Computed values

According to optB88-vdW//r²SCAN+rVV10, the reaction N-H* + SiMe3(NMe2) → N-SiMe3* + HNMe2 (SiMe3(NMe2) = (dimethylamino)trimethylsilane) on TiN(111), with a full layer of NH in the places of the next N (0.93 nm² cell) (remark: r2SCAN+rVV10 missed its lab check on barriers) has an activation barrier relative to the adsorbed state of 2.52 eV and an apparent activation energy relative to the separated reactants of 1.74 eV.